Calculated properties

formula & space group & method & volume [Å³ per atom] \\
\hline
Lu2MnCo2 & Immm & DFT (r2SCAN) & 17 \\
SrZrSe3 & Pnma & r2SCANh & 26 \\